First-principles data

Task: estimate the r2SCAN+rVV10, against HSE06's band edges result for a hydrogen interstitial (Hᵢ) in Pb₂CsF₅ (I4/mmm, no. 139).
Answer: donor level of interstitial hydrogen below the conduction-band minimum 1.60 eV, defect acceptor level above the valence band edge 3.17 eV and distance of the deepest charge transition level from the closer band edge 1.60 eV